Task: estimate the r2SCAN+rVV10 result for a c-HfO2 (111) slab in vacuum (Fm-3m, 2 cation layers) (pristine surface) (remark: not checked against measurements).
Answer: cation-plane spacing d(1–2), numbered from the outermost plane, mean of top and bottom 2.828 Å

Q: What does HSE06 ΔSCF on r2SCAN+rVV10 geometries give for a Si atom (in C6H16NSi; bonded to N and 2 C, and to O of the surface) of the adsorbed product of the step O-H* + SiMe3(NEt2) → O-SiMe2(NEt2)* + CH4 on hydroxylated α-cristobalite SiO2(101) (single silanols, 4.9 OH/nm²) (θ = 0.61 nm⁻²) (remark: not checked against measurements; the product may have lower forms)?
A: The core-level Si 2p3/2 binding-energy shift (relative to Si bonded to N and 3 C in gaseous SiMe3(NEt2)) is 1.18 eV.

Q: What does rev-vdW-DF2 give for the reaction MoCp(CO)2(NO)* → Mo(CO)2(NO)* + (Cp)* on Mo(110) precovered with 1.7 (Cp) per nm² (1.75 nm² surface supercell) (remark: this method missed its lab check on clean surfaces' barriers; the barrier may be too high, as the path starts above the reactants' lowest state)?
A: The Ea,app (from the gas-phase reactant) is -3.38 eV.

Q: What does ωB97M-V/C-PCM//B3LYP-D4 give for the oxidative attack of H2O2 on the In–P bond of the InCl2(H2O)–PH2 cluster model of InP in water (3 extra explicit H2O, [etchant] = 1 M, multistep oxidation pathway) (remark: this method missed its lab check; includes the metal's uptake of water; the metal may hold too few waters)?
A: The Gibbs energy change ΔG for forming the prereaction complex from the separated reactants at 25 °C is 14.2 kJ/mol, the ΔG‡ of the first step (H transfer) measured from the separated reactants at 25 °C is 82.5 kJ/mol, the Gibbs energy of the first intermediate relative to the separated reactants (with the bond whole and no new group other than water on the metal, 25 °C) is 19.5 kJ/mol, the G(TS2) − G(separated reactants) for the In–O bond-forming and H-transfer step at 25 °C is 81.7 kJ/mol, the ΔG of the second intermediate vs. separated reactants (bond intact, new ligand other than H2O on the metal, 25 °C) is 12.9 kJ/mol and the Gibbs free energy of the product complex relative to the separated reactants at 25 °C is -345.0 kJ/mol.